| compound | system | functional | remark | result |
|---|---|---|---|---|
| tetragonal (P42/nmc) ZrO2 with Lu on 6.25% of the cation sites and compensating vacancies on 1.56% of the O sites | clamped to the polar phase's (001) plane at 0% biaxial strain, in its own lowest orientation, one quasi-random Zr30Lu2O63 cell | HSE06 on r2SCAN+rVV10 geometries | not checked against measurements | highest filled level relative to the polar Pca21 film's (aligned at the anions) -0.11 eV; lowest empty level relative to the polar Pca21 film's (aligned at the anions) 0.57 eV |
| transition state of the gas-phase protolysis NiH(tmeda)Cl + H2 → NiH2(tmeda) + HCl | singlet path; tmeda: tetramethylethylenediamine | ωB97X-D3(BJ) | - | Ni-Cl distance (breaking bond) 2.91 Å; Ni-Cl Mayer bond order (breaking bond) 0.15; H-H distance (breaking bond) 1.10 Å; H-H Mayer bond order (breaking bond) 0.31; Ni-H distance (forming bond) 1.51 Å; Ni-H Mayer bond order (forming bond) 0.66 |